Simulation summary

Formula & Case & Functional & Remark & Sublimation enthalpy at 298 K [kJ/mol] \\
\hline
solid Pt(C9H5F5NO)2 (C9H5F5NO has SMILES [O-]C(=Cc1ccccn1)C(F)(F)C(F)(F)F) & molecular crystal, space group P21/c, 2 formula units per primitive cell, hypothetical packing copied from the Pd analogue & rev-vdW-DF2 & this method missed its lab check on differences between like compounds; this functional's sublimation energies depend on the pseudopotentials & 152.2 \\
the sublimation 1/2 Ga2(C3H7S)6(s) → GaC9H21S3(g) (C3H7S has SMILES CC(C)[S-]) & molecular crystal, space group P-1, 1 formula unit per primitive cell, hypothetical packing copied from the Al analogue, an ordered model of a disordered crystal & rev-vdW-DF2 & this method missed its lab check on differences between like compounds; this functional's sublimation energies depend on the pseudopotentials & 139.9 \\
Er(iPr-guan)3 molecular solid & molecular crystal, space group P-1, 2 formula units per primitive cell & r2SCAN-D4//rev-vdW-DF2 & the same calculation in rev-vdW-DF2 missed its lab check on differences between like compounds & 128.2 \\